Computed values

Within HSE06, Al0.67Sc0.33N (wurtzite), In content 2.08% of cation sites (zero pressure, one Al31Sc16InN48 SQS, single-domain state) (remark: the same calculation in r2SCAN+rVV10 missed its lab check) is found to have a piezoelectric constant d33 of 22.3 pm/V, a piezoelectric constant d31 of -8.0 pm/V, a piezoelectric constant d15 of -2.3 pm/V and a piezoelectric constant d33,f of a clamped film (along c) of 12.00 pm/V.

Within r2SCAN, an In atom (bonded to 5 O and 1 H; to 6 O without the defect; 2.03 Å from the defect) at an O vacancy holding one H (charge -1; as H on metal; the missing O was bonded to 1 In and 2 Ga; nearest metals Ga at 1.8 Å, In at 2.1 Å, Ga at 2.7 Å, In at 3.2 Å and Zn at 3.3 Å) in amorphous multicomponent oxide with In, Ga and Zn cations in a mole ratio of 2:1:1 (remark: such values missed their lab check, which had only other elements; a learned potential made the glass; it may ionize in a larger cell; metals trap two of the electrons, and in HSE06 such forms are almost never as stable as charge +1; includes a lasting rearrangement of the glass) is found to have a quadrupole coupling C_Q of ¹¹⁵In of -281 MHz and a field-gradient asymmetry η of 0.16.

The reaction Si-C + H2O → Si-OH + H-C of one molecule with one Si-C bond in amorphous SiBCN with 8 at.% H (Si28B24N54C8H10 model) (final state of the reaction at one representative bond, initial d(Si–C) = 1.81 Å, attacked Si bound to 2 N + 2 C, leaving C to 2 B + 2 Si, initial angles to the bond at C = 81°, 104°, 132°) was studied in r2SCAN+rVV10 (remark: the glass is a bond-switching model; other bonds change too; the attacked bond doesn't fully break), where its Bader charge of the attacked Si equals 2.99 e, its Bader charge of the leaving C equals -2.20 e, its Bader charge of the molecule's O equals -1.38 e and its Bader charge of the transferred H equals 0.06 e.

wurtzite GaN with Ge on 12.5% of the cation sites and compensating vacancies on 4.17% of the cation sites (stress-free, one quasi-random Ga40Ge6N48 cell, single domain) was studied in r2SCAN+rVV10 (remark: not checked against measurements), where its piezoelectric constant e33 equals 0.81 C/m², its piezoelectric constant e31 equals -0.39 C/m², its piezoelectric constant e15 equals -0.31 C/m² and its piezoelectric constant e31,f of a clamped film equals -0.59 C/m².